r2SCAN predicts that the potassium copper oxide K$_{8}$Cu$_{3}$O$_{8}$ (space group #2) has a computed band gap of 0.7 eV. r²SCAN+rVV10 gives Hg2CdZnTe4 (space group I-42m) a bulk modulus B of 45 GPa. r2SCAN gives monoclinic VScAg₂S₄ (space group C2/m) a magnetic moment of 0.0 μB/atom. PBE predicts that the yttrium nickel silicide YNi$_{12}$Si$_{6}$ (space group #166) has a computed band gap of 0.0 eV. DFT (HSE06) predicts that Cd3Mn2O5 (space group C2/m) (start: HSE06) has a HSE06 starting-point band gap for G0W0 of 0.94 eV. r2SCAN predicts that RbB$_{2}$O$_{3}$F (space group #143) has a D$_{calc}$ of 3.26 g/cm^3 and a cohesion energy of 5.92 eV/atom. GW (G0W0 from HSE06) gives RbHS (space group P4/nmm) (start: HSE06) a computed band gap of 5.8 eV. r2SCAN gives K$_{2}$Nb$_{2}$O$_{5}$F (space group #123) a formation energy of -2.8 eV/atom.